| Compound | Space group | System | Method | Remark | Result |
|---|---|---|---|---|---|
| aminated m-HfO2(001) with 3.8 bridging NH2/nm² and 3.8 bridging OH/nm² | - | O atom (bonded to O, and to N of the surface) of intact adsorbed O3, adsorbed at an areal density of 0.95/nm² | r²SCAN on r²SCAN+rVV10 geometries | the surface is metastable, as it has a lower form; at best metastable, as a reacted form is lower; a bond of the surface opens; less sure, as electrons probably drifted into a level that the hole pulls down | Q_Bader of O (final state, incl. core-hole charge) -0.11 e; adsorbate's uptake of Bader electrons in response to core ionisation (overstates the charge transfer) 0.52 |
| bare hexagonal La2O3(0001) | - | surface O atom (bonded to 4 La; 1.1 Å below the adsorbate-free surface's top heavy atom) beside reacted SiH2I2 (split into H2ISi (on La and O) and I (on La)), coverage 0.83 per nm² | r²SCAN on r²SCAN+rVV10 geometries | other products may be lower | Bader atomic charge q(O) in the electronic ground state -1.35 e |
| α-cristobalite SiO2(101) surface with 4.9 OCH3 groups per nm² | - | surface O atom (bonded to Si, and to Al of the adsorbate; 1.5 Å below the adsorbate-free surface's top heavy atom) beside reacted AlCl3 (split into AlCl2 (on O) and CH3Cl (with CH3 from the slab, with no bond to the surface)), adsorbed at an areal density of 0.61/nm² | r²SCAN on r²SCAN+rVV10 geometries | other products may be lower | Bader atomic charge q(O) in the electronic ground state -1.62 e; Q_Bader of O (final state, incl. core-hole charge) -0.90 e |
| bare α-Al2O3 (0001) substrate | - | surface O atom (bonded to 3 Al, and to Ta of the adsorbate; 0.2 Å above the adsorbate-free surface's top heavy atom) beside intact adsorbed Ta(NtBu)(NEt2)3, adsorbed at an areal density of 0.73/nm² | r²SCAN on r²SCAN+rVV10 geometries | partly dissociated, with a bond stretched by over 18% | Bader atomic charge q(O) in the electronic ground state -1.57 e; Q_Bader of O (final state, incl. core-hole charge) -0.93 e |
| ZrO2(-111) (monoclinic, clean surface) | - | O atom (bonded to 2 O, and to Zr of the surface) of intact adsorbed O3, adsorbed at an areal density of 0.75/nm² | r²SCAN on r²SCAN+rVV10 geometries | less sure, as electrons probably drifted into a level that the hole pulls down | Q_Bader of O (final state, incl. core-hole charge) -0.04 e; adsorbate's uptake of Bader electrons in response to core ionisation (overstates the charge transfer) 0.49 |
| cubic Y2O3 | Ia-3 | Al on Y's site next to Ge on Y's site, charge -1, on the Y site with 6 O at 2.25 to 2.33 Å and the Y site with 6 O at 2.28 Å, atom: O with 1 Al at 1.80 Å and 2 Y at 2.28 to 2.40 Å, 1.8 Å from the defect | DFT (r2SCAN) | - | ground-state q_Bader(O) -1.56 e; change in O Bader charge relative to the perfect crystal -0.09 e |
| rhombohedral perovskite lanthanum aluminum oxide | - | V_Al–Hf_Al, charge -2, atom: O with 1 Hf at 1.96 Å and 4 La at 2.36 to 2.96 Å, 1.9 Å from the defect | DFT (r2SCAN) | - | ground-state q_Bader(O) -1.30 e; change in O Bader charge relative to the perfect crystal 0.25 e |
| HfSiO4 | I41/amd | Si on Hf's site next to Si on Hf's site, charge 0 | DFT (r2SCAN) | - | mean Bader charge on the 2 O atoms in the lower-valued of 2 groups at 3.7 Å from the defect centre -1.57 e; O Bader charge averaged over 2 atoms of the type with the higher signed value among 2 types 3.7 Å from the defect center -1.48 e |
| hydroxyl-covered wurtzite-type ZnO(0001) bearing 5.6 bridge-bonded OH groups per square nanometer | - | surface O atom (bonded to H and Zn, and to Al of the adsorbate; 0.7 Å above the adsorbate-free surface's top heavy atom) beside reacted AlEt3 (split into C4H10Al (on O) and C2H5 (on Zn)), adsorbed at an areal density of 0.92/nm² | r²SCAN on r²SCAN+rVV10 geometries | the slab has an unscreened polarization field; other products may be lower | Bader atomic charge q(O) in the electronic ground state -1.45 e; Q_Bader of O (final state, incl. core-hole charge) -0.89 e |
| bare NiSi(010), in the setting Pnma, whose b is the shortest axis | - | O atom (bonded to C and Ti, and to Ni of the surface) of intact adsorbed Ti(OiPr)4, coverage 0.44 per nm² | r²SCAN on r²SCAN+rVV10 geometries | the thin slab distorts; the surface is metastable, as it has a lower form; partly dissociated, with a bond stretched by over 18% | Bader atomic charge q(O) in the electronic ground state -1.15 e; Q_Bader of O (final state, incl. core-hole charge) -0.74 e; adsorbate's uptake of Bader electrons in response to core ionisation (overstates the charge transfer) 0.62 |
| zirconium mononitride | Fm-3m | O substituting for N at the cation-centred (111) coherent twin boundary | DFT (r2SCAN) | - | oxygen Bader net charge at the nearest site to the fault plane -1.50 e; dNN(O), site closest to fault plane 2.332 Å; Bader charge of O far from the fault -1.52 e; nearest-neighbor distance of O far from the fault 2.376 Å; relaxation volume at a bulk-like site far from the fault plane 0.4 Å3 |
| bare, unpassivated (10-10) GaN | - | O atom (in O4Ru; bonded to Ru, and to N of the surface) of reacted RuO4 (split into O3Ru (on Ga and N) and O (on Ga)), adsorbed at an areal density of 1.01/nm² | r²SCAN on r²SCAN+rVV10 geometries | other products may be lower; less sure, as electrons probably drifted into a level that the hole pulls down | Q_Bader of O (final state, incl. core-hole charge) -0.41 e; adsorbate's uptake of Bader electrons in response to core ionisation (overstates the charge transfer) 0.63 |